DFT results

r2SCAN with semicore states predicts that an O atom (bonded to 3 In and 1 Zn at 1.90 to 2.24 Å) in amorphous InGaZnO4 of low density (4.75 g/cm³) (defect-free, quenched sample 6) (remark: such values missed their lab check; a learned potential made the glass) has a quadrupole coupling C_Q of ¹⁷O of 1.82 MHz.